First-principles data

Crystal  Space group  Case  Method  Remark  Result
Ga2AlP3  P3m1  -1% (0001) biaxial strain  r2SCAN  -  elastic strain energy 2.798 meV per atom; mean in-plane normal stress in the tension-positive convention -2.146 GPa
hexagonal lanthanum oxide  P-3m1  sheared by +3.6% between the [0001] and [11-20] axes  PET-MAD-S 1.6+D3(BJ) (machine-learned potential)  -  elastic strain energy 3.585 meV per atom; stress in shear 2.024 GPa
Ca4Si2Se7S  Pm  +0.8% (100) biaxial strain  r2SCAN  -  elastic strain energy 0.632 meV per atom; mean in-plane normal stress in the tension-positive convention 0.485 GPa
Sn3O4 (tritin tetroxide)  P21/c  +2.4% (100) biaxial strain  r2SCAN+rVV10  -  elastic strain energy 9.526 meV per atom; mean in-plane normal stress in the tension-positive convention 3.773 GPa
Si2CGe  Fmm2  -1.6% uniaxial strain along [001]  MACE-MPA-0 (machine-learned potential)  -  elastic strain energy 0.940 meV per atom; axial stress under uniaxial loading (tensile positive) -1.175 GPa
monoclinic aluminum niobate  -  ε_biax = +2% in the (001) plane, all other strains zero  PET-MAD-S 1.6+D3(BJ) (machine-learned potential)  -  elastic strain energy 12.47 meV per atom; mean in-plane normal stress in the tension-positive convention 8.142 GPa
rock-salt CaO  Fm-3m  +3.6% shear strain between [110] and [001]  r2SCAN-L  -  elastic strain energy 4.418 meV per atom; stress in shear 2.858 GPa
Bi2OS2  P4/nmm  +1.5% biaxial strain in the (110) plane  r2SCAN+D3(BJ)  -  elastic strain energy 4.684 meV per atom; mean in-plane normal stress in the tension-positive convention 2.221 GPa
Ru2RhNiAl4  Pmm2  -3% uniaxial strain along [100]  optB86b-vdW  -  elastic strain energy 10.19 meV per atom; axial stress under uniaxial loading (tensile positive) -8.430 GPa
B19′ NiTi  -  uniaxially strained by +2% along [100], zero transverse strain  PET-OMAD-S (machine-learned potential)  -  elastic strain energy 2.855 meV per atom; axial stress under uniaxial loading (tensile positive) 3.213 GPa
LiIn2SbTe2  I-4m2  ε_biax = +1.5% in the (110) plane, all other strains zero  r2SCAN  -  elastic strain energy 3.053 meV per atom; mean in-plane normal stress in the tension-positive convention 0.924 GPa
ZrS2Br2  C2/m  +2% biaxial strain in the (001) plane  rVV10  -  elastic strain energy 5.134 meV per atom; mean in-plane normal stress in the tension-positive convention 1.506 GPa
chalcopyrite copper indium diselenide  I-42d  uniaxial strain ε = -0.8% along [110]  PET-MAD-S 1.6 (machine-learned potential)  -  elastic strain energy 0.275 meV per atom; axial stress under uniaxial loading (tensile positive) -0.448 GPa
half-Heusler TiPtGe  F-43m  -1% uniaxial strain along [001]  SOGGA11  -  elastic strain energy 0.869 meV per atom; axial stress under uniaxial loading (tensile positive) -1.423 GPa
ScGa2AlN4  P-42m  -1.6% biaxial strain in the (100) plane  r2SCAN  -  elastic strain energy 4.240 meV per atom; mean in-plane normal stress in the tension-positive convention -3.670 GPa
KTaO3 (potassium tantalate)  Pm-3m  sheared by +1.2% between the [001] and [110] axes  r2SCAN  -  elastic strain energy 0.616 meV per atom; stress in shear 1.292 GPa
KCaBr3 (potassium calcium bromide)  Cmcm  -1.5% (001) biaxial strain  PBEsol  -  elastic strain energy 1.629 meV per atom; mean in-plane normal stress in the tension-positive convention -0.571 GPa
MgCN2  R-3m  +0.75% biaxial strain in the (0001) plane  PBEsol  -  elastic strain energy 0.523 meV per atom; mean in-plane normal stress in the tension-positive convention 1.257 GPa
GaBNAs  P-6m2  +1% biaxial strain in the (0001) plane, other dimensions held  LDA  -  elastic strain energy 5.074 meV per atom; mean in-plane normal stress in the tension-positive convention 5.114 GPa
Sr2AuBiO6  C2/m  +1.6% biaxial strain in the (010) plane, other dimensions held  PBEsol  -  elastic strain energy 5.261 meV per atom; mean in-plane normal stress in the tension-positive convention 3.391 GPa
SnSe  P3m1  +2.4% biaxial strain in the (0001) plane  rVV10  doubtful: it relaxed to a cell whose proportions differ from the given one's by over 8%  elastic strain energy 4.886 meV per atom; mean in-plane normal stress in the tension-positive convention 1.102 GPa
NiRhF6  R-3  +2.4% biaxial strain in the (0001) plane  PET-OMat-S (machine-learned potential)  -  elastic strain energy 1.725 meV per atom; mean in-plane normal stress in the tension-positive convention 0.893 GPa
GaAl2N3  P-3m1  sheared by +3.6% between the [0001] and [1-100] axes  PBEsol  -  elastic strain energy 5.693 meV per atom; stress in shear 5.843 GPa
MgCd2S2Se  I-4m2  +2.4% biaxial strain in the (001) plane  r2SCAN  -  elastic strain energy 3.800 meV per atom; mean in-plane normal stress in the tension-positive convention 1.006 GPa
Cd5S3Se2  I-4m2  uniaxial strain ε = -1% along [001]  Stillinger-Weber (force field)  -  elastic strain energy 0.640 meV per atom; axial stress under uniaxial loading (tensile positive) -0.785 GPa
CsK3AuCl3  Pm-3m  -3% (111) biaxial strain  LDA  -  elastic strain energy 4.014 meV per atom; mean in-plane normal stress in the tension-positive convention -0.631 GPa
ZrAuAl  F-43m  +2% (001) biaxial strain  PET-OMat-S (machine-learned potential)  -  elastic strain energy 8.437 meV per atom; mean in-plane normal stress in the tension-positive convention 3.158 GPa
Sr2ScSbO6  I4/m  -0.8% (110) biaxial strain  r2SCAN+rVV10  -  elastic strain energy 1.893 meV per atom; mean in-plane normal stress in the tension-positive convention -2.979 GPa
RbKAu2SeS  Amm2  +1% biaxial strain in the (001) plane  r2SCAN  -  elastic strain energy 0.516 meV per atom; mean in-plane normal stress in the tension-positive convention 0.268 GPa
LiZnP (lithium zinc phosphide)  F-43m  -1% (111) biaxial strain  SevenNet-l3i5 (machine-learned potential)  -  elastic strain energy 1.476 meV per atom; mean in-plane normal stress in the tension-positive convention -1.513 GPa
Pb5S2Se2Te  R3m  +2% uniaxial strain along [0001]  r2SCAN+rVV10  -  elastic strain energy 1.726 meV per atom; axial stress under uniaxial loading (tensile positive) 0.984 GPa
ZnS  P3m1  +1.8% shear strain between [0001] and [1-100]  r2SCAN  -  elastic strain energy 0.600 meV per atom; stress in shear 0.545 GPa